First-principles data

PET-OMAD-S (machine-learned potential) gives GaAl2As2Bi (P3m1, No. 156) (remark: without LO-TO splitting) a highest Γ-point phonon frequency of 345 1/cm.